Calculated properties

compound & space group & case & functional & remark & result \\
\hline
ZrTiSi$_4$(010) surface & Amm2, No. 38 & thickness t = 3.6 Å & DFT-LDA & doubtful: it includes the strain energy of another functional's geometry & E$_{surf}$ 2.27 J m⁻² \\
Bi$_2$Sb$_2$SeTe$_5$ & C2/m, No. 12 & two-dimensional (2D) nanosheet, number of layers: 2 & r2SCAN+rVV10 & - & ionization potential (IP) 5.02 eV \\